Computed values

Q: What does DD-PBE0 on HSE06 geometries give for silicon at the aluminum position paired with the aluminum vacancy in alpha-aluminium oxide (charge -1, spin 1/2, about C1 symmetry, nucleus: Al with 6 O at 1.84 to 1.99 Å, 1.99 Å from the atom with the most spin) (remark: the isotropic part lacks core polarization)?
A: The isotropic ²⁷Al HFCC is -12.3 MHz and the axial part b of the aluminum-27 hyperfine interaction (A∥ = A_iso + 2b) is 1.05 MHz.

Q: What does DD-PBE0 on HSE06 geometries give for As on Al's site in wurtzite AlN [P63mc] (charge -3, spin 1/2, about C1 symmetry, nucleus: Al with 4 N at 1.84 to 1.92 Å, 2.73 Å from the atom with the most spin) (remark: this charge is never the stable one; the isotropic part lacks core polarization)?
A: The isotropic ²⁷Al HFCC is -8.43 MHz and the axial part b of the aluminum-27 hyperfine interaction (A∥ = A_iso + 2b) is 1.30 MHz.